When a nickel-on-zinc substitution (next to 1 W, 5 Zn and 8 Zr) in Zr₄WZn₃ (P4/mmm) (1 in every 12 substituted) is calculated with r2SCAN+rVV10, the near-Fermi-level density of states (DOS, window half-width ≈ 0.4 eV) is 0.719 states/eV per atom. We ran HSE06 hybrid DFT on a neutral vacant strontium site in SrNi₃Si₂ (P6₃/mmc) (36 atoms per supercell) and found that its near-Fermi-level density of states (DOS, window half-width ≈ 0.4 eV) is 0.353 states/eV per atom. We ran DFT-LDA on a neutral vacant selenium site (next to 4 Ni) in Ni₅GaSe₈ (I4̄m2) (28 atoms per supercell) and found that its near-Fermi-level density of states (DOS, window half-width ≈ 0.4 eV) is 0.659 states/eV per atom. We ran r2SCAN meta-GGA on Mn₆FeCo₃Ge₆ (P312) and found that its total magnetic moment per atom is 1.4 μB/atom. When a molybdenum-on-iron substitution in CaRuFeSi₂ (I4̄m2) (1 in every 5 substituted) is calculated with HSEsol, the near-Fermi-level density of states (DOS, window half-width ≈ 0.4 eV) is 0.440 states/eV per atom. When the (001) surface plane of Zr₂O (P4₂/mnm) (t_film = 6.5 Å) is calculated with DFT (PBEsol), the near-Fermi-level density of states (DOS, window half-width ≈ 0.2 eV) is 0.922 states/eV per atom. We ran r2SCAN meta-GGA on Se substituting for P (next to 4 Al) in InGaAl2P4 (P2221) (1 in 16) and found that its substitution energy E_sub is 0.8 eV. We ran DFT (PBEsol) on In₂Ga₃P₃S₃ (Pmm2) (remark: doubtful) and found that its direction-averaged optical dielectric constant is 8.288 and its orientationally averaged refractive index in the long-wavelength limit is 2.879. We ran DFT-LDA on neutral fluorine in an interstitial position in infinite-layer CaCuO₂ (32 atoms per supercell) and found that its near-Fermi-level density of states (DOS, window half-width ≈ 0.4 eV) is 0.296 states/eV per atom. When NiCu₇ (P2/m) is calculated with vdW-DF-C09, the near-Fermi-level density of states (DOS, window half-width ≈ 0.4 eV) is 0.440 states/eV per atom. When Cd₆S₅Se (P2/m) is calculated with DFT (PBEsol), the near-Fermi-level density of states (DOS, window half-width ≈ 0.4 eV) is 0.204 states/eV per atom. We ran DFT (PBEsol) on the (110) surface plane of CrTaC₂ (P4/mmm) (t_film = 6.5 Å) and found that its γ_surf is 1.6 J/m². We ran MACE-MPA-0 (machine-learned potential) on a bismuth-on-tellurium substitution in Cu₃NbS₂Te₂ (Cmm2) (1 in every 8 substituted) and found that its substitution energy E_sub is 1.5 eV. We ran r2SCAN meta-GGA on the (110) surface of MgLa2Al (Fm-3m) (10.8 Å film) and found that its mean NN distance is 3.278 angstrom, its slab thickness between the outermost nuclei is 8.572 angstrom and its smallest interatomic separation is 3.230 angstrom. When PtNi₆ (R3̄m) is calculated with r2SCAN meta-GGA, the near-Fermi-level density of states (DOS, window half-width ≈ 0.2 eV) is 1.096 states/eV per atom, the degree of spin polarisation around EF is -73.88 % and the highest spin magnetic moment among all atomic sites is 0.869 μ_B. We ran DFT-LDA on Ag₂SiTe₃ (Cmc2₁) and found that its calculated VBM–CBM gap is 0.4 eV.